Calculated properties

Task: estimate the r2SCAN+rVV10 result for the (011) surface of Sc4PS2 (Cmcm).
Answer: work function φ 3.26 eV

Task: estimate the r²SCAN result for Be1 Li1 Pd2 (110) (Fm3̄m, No. 225).
Answer: work function φ 3.85 eV

Q: What does r²SCAN give for the (101) surface of Y4Ga2O (I4/mmm)?
A: The work function φ is 2.60 eV.

Task: estimate the r2SCAN+rVV10 result for Nb1 Ru2 Ti1 (111) (Fm3̄m, No. 225).
Answer: work function φ 3.80 eV

Task: estimate the r2SCAN+rVV10 result for As2 Ni4 Zr1 (201) (P4₂/mnm, No. 136).
Answer: work function φ 4.52 eV

Task: estimate the r²SCAN result for Pb7 Rh3 (111) (Im3̄m, No. 229).
Answer: work function φ 3.94 eV

Task: estimate the r2SCAN+rVV10 result for Se1 Ta2 (001) (P4/nmm, No. 129).
Answer: work function φ 3.75 eV

Q: What does r²SCAN give for Ge1 Mn2 Ni5 (041) (Pbam, No. 55)?
A: The work function φ is 4.70 eV.

Q: What does r2SCAN+rVV10 give for B1 Ge3 Ta5 (0001) (P6₃/mcm, No. 193)?
A: The work function φ is 3.79 eV.

Q: What does r²SCAN give for Ag2 Ba1 Sn2 (101) (I4/mmm, No. 139)?
A: The work function φ is 2.67 eV.

Task: estimate the r2SCAN+rVV10 result for the (010) surface of CaTh2As3 (Immm).
Answer: work function φ 3.06 eV

Task: estimate the rev-vdW-DF2 result for Ta1 Te3 (010) (Cmcm, No. 63).
Answer: work function φ 5.01 eV